Computed values

Substitutional phosphorus on the hafnium site in monoclinic HfO$_{2}$ [No. 14] (minimum-energy configuration at every charge state) was studied in HSE06 (remark: not checked against measurements), where its relaxation volume ΔV$_{rel}$ of the +1 charge state, Fermi energy at the valence band edge equals 3.7 Å³, its relaxation volume ΔV$_{rel}$ of the +1 charge state, Fermi energy at the conduction band edge equals 3.8 Å³, its change in formation energy per unit tensile biaxial strain in the (001) plane for charge state +1 with the Fermi level at the valence band maximum equals 31 meV/% and its strain derivative of the defect formation energy under uniaxial tension along [100], charge state +1, Fermi level at the VBM equals -42 meV/%.
the transition state of the gas-phase reaction Hf(CH3)2Cp2 + HOSiH2OSiH2OH → Hf(OSiH2OSiH2OH)(CH3)Cp2 + CH4 (singlet path; second reactant: a molecular model of a pair of neighbouring silanols; surface modeled: silica) was studied in ωB97X-D3(BJ), where its r_H–C (forming bond) equals 1.55 angstrom and its H–C Mayer bond order (forming bond) equals 0.29.
Within HSE06 ΔSCF on r²SCAN+rVV10 geometries, an N atom (bonded to 2 C and Ga) of intact adsorbed Ga(NMe2)3 on (101) face of alpha-cristobalite SiO$_{2}$ carrying 4.9 hydroxyls per square nanometre as single silanols (adsorption density 0.61 nm⁻²) (remark: not checked against measurements; at best metastable, as a reacted form is lower) is found to have a core-level N 1s binding-energy shift (relative to N bonded to 2 C and Ga in gaseous Ga(NMe2)3) of 0.13 eV.
Within rev-vdW-DF2//r²SCAN+rVV10, the reaction [C4H7O2]* + Mo(CO)6 → [C4H7O2]Mo(CO)5* + CO at a full inhibitor layer of butanoic acid (bound by nPrCOOH + OH* → C4H7O2* + H2O; 4.5 per nm²), less one molecule per cell, on amorphous Al$_{2}$O$_{3}$ film surface with an areal OH density of 7.2/nm² (1.11 nm² supercell) (remark: not checked against measurements; an unconfirmed saddle; one patch of a glass that a learned potential made; the reference layer relaxed to a lower form; the slab has a lower form) is found to have an apparent barrier (transition state vs. separated reactants) of 0.99 eV and an activation energy E$_{a}$ referenced to the adsorbed state of 1.64 eV.
CH$_{3}$C(CH)O* → CH$_{3}$CCH* + O* on Al/Co-terminated CoAl(110) was studied in r²SCAN+rVV10//rev-vdW-DF2 (remark: not checked against measurements; the slab's lower magnetic state isn't used), where its energy change of the surface reaction, each species adsorbed on its own equals -1.38 eV.
selenium grain-boundary diffusion along the CSL Σ5 (210)[001] symmetric tilt boundary in face-centred cubic silver was studied in RPBE (remark: the same calculation in r2SCAN missed its lab check; may depend on the cell's width), where its energy difference between the substitutional Se–vacancy pair on Ag sites and the most stable state of Se there equals 0.04 eV.
an isolated pair of neutral As and Ir atoms (lowest electronic state found, spin-unrestricted) was studied in scalar-relativistic r²SCAN, where its ⟨S²⟩ at 0.8 Å equals 2.01, its ⟨S²⟩ at 0.9 Å equals 2.01, its ⟨S²⟩ at 1 Å equals 2.02, its ⟨S²⟩ at 1.1 Å equals 2.01, its ⟨S²⟩ at 1.2 Å equals 0.00 and its ⟨S²⟩ at 1.3 Å equals 0.00.
Within LAK on r²SCAN geometries, an In atom (bonded to 5 O; 2.73 Å from the defect) at interstitial H (charge +1; as a hydroxyl; nearest metals In at 2.6 Å, Zn at 2.6 Å, In at 2.6 Å, In at 2.6 Å and In at 2.7 Å) in a-In–Ga–Zn–O with cation ratio In:Ga:Zn = 5:1:3 (remark: such values missed their lab check, which had only other elements; a learned potential made the glass) is found to have a quadrupole coupling constant C_Q of ¹¹⁵In of 200 MHz.
Within PBEsol ΔSCF on r²SCAN+rVV10 geometries, a C atom (bonded to 3 H and C) of intact adsorbed acetic acid on bare Mo(110) slab (adsorption density 0.89 nm⁻²) (remark: not checked against measurements) is found to have a chemical shift of the carbon 1s binding energy relative to C with 3 H and one C as neighbours in AcOH vapour after adding the work function of the surface without adsorbate of -1.75 eV.
Within r²SCAN-D4//ωB97X-D3(BJ), the exchange reaction WO$_{2}$Cl$_{2}$(g) + SiH$_{3}$N(CH$_{3}$)$_{2}$(g) → WO$_{2}$(N(CH$_{3}$)$_{2}$)Cl(g) + SiH$_{3}$Cl(g) (remark: not checked against measurements) is found to have a ΔH‡(298 K) relative to separated reactants on the singlet surface of 10.5 kJ mol⁻¹.
Within r²SCAN, an O atom (bonded to 2 In and 1 Ga; 2.09 Å from the defect) at interstitial H (charge -1; as a hydroxyl; nearest metals Zn at 2.7 Å, In at 2.7 Å, Ga at 3.0 Å, Ga at 3.1 Å and In at 3.2 Å) in low-density a-InGaZnO$_{4}$ (ρ = 5.24 g/cm³) (remark: such values missed their lab check; a learned potential made the glass; metals trap two of the electrons, and in HSE06 such forms are almost never as stable as charge +1; includes a lasting rearrangement of the glass) is found to have a ¹⁷O quadrupole coupling C_Q (eQV_zz/h) of 4.53 MHz and an EFG tensor asymmetry of 0.57.
NH$_{2}$OH binding to [Fe(NH$_{2}$OH)(H$_{2}$O)$_{5}$]²⁺ in water (giving [Fe(NH$_{2}$OH)$_{2}$(H$_{2}$O)$_{4}$]²⁺ + H$_{2}$O) (ligand, in any protonation state: hydroxylamine) was studied in r²SCAN-D4/SMD//B3LYP-D4 with no outer waters (remark: the same calculation in ωB97M-V/SMD missed its lab check; the method's mean absolute error on like measurements is 8.8 log units), where its log₁₀ K$_{bind}$ (25 °C) equals 1.9.
A Ga atom (bonded to 4 O; 2.75 Å from the defect) at interstitial H (charge -1; as H on metal; nearest metals In at 1.9 Å, In at 2.0 Å, Ga at 2.8 Å, Ga at 3.0 Å and In at 3.5 Å) in a-In–Ga–Zn–O with cation ratio In:Ga:Zn = 3:2:1 was studied in r²SCAN (remark: such values missed their lab check; a learned potential made the glass; the structure isn't a minimum in HSE06; usually not the lowest form at this charge), where its nuclear quadrupole coupling constant C_Q of ⁷¹Ga equals 21.5 MHz and its EFG tensor asymmetry equals 0.82.
A surface N atom (bonded to 3 Si, and to O of the adsorbate; 1.5 Å below the adsorbate-free surface's top heavy atom) beside intact adsorbed O3 on amorphous Si3N4 with 4.3 NH2 and 4.3 NH per nm² (coverage 0.86 per nm²) was studied in r²SCAN on r²SCAN+rVV10 geometries (remark: one small patch, and a learned potential made the glass; the surface is metastable, as it has a lower form; at best metastable, as a reacted form is lower), where its Bader charge on N in the ground state equals -1.36 e and its Bader charge of N with the core hole (hole charge included) equals -1.11 e.
Within transition-state theory on optB88-vdW//r²SCAN+rVV10, NH3 adsorbed on a full inhibitor layer of butanethiol (bound by BuSH → C4H9S* + ½ H2; 5.7 per nm²) on Ru(0001) (clean surface) (1.57 nm² supercell, gas pressure 10 Pa) (remark: r2SCAN+rVV10 missed its lab check on layers' densities and losses; includes a rearrangement of the surface) is found to have a log10 of the equilibrium fractional coverage of the molecular (non-dissociated) precursor state at 250 °C, ignoring its reactions of -13.1.
gaseous CH2=C=O⁻ (doublet, anion of: ketene) was studied in ωB97X-D3(BJ) (remark: the ion is at best metastable), where its total Hirshfeld charge of the CH$_{2}$ moiety equals -0.42 e, its Hirshfeld net atomic charge of the C with no bonded H neighbors equals -0.18 e, its charge on the O atom from Hirshfeld population analysis (HPA) equals -0.40 e, its CH$_{2}$ group Hirshfeld spin population equals 0.15, its Hirshfeld spin population of the carbon atom with no attached hydrogen equals 0.56 and its Hirshfeld atomic spin population of oxygen equals 0.29.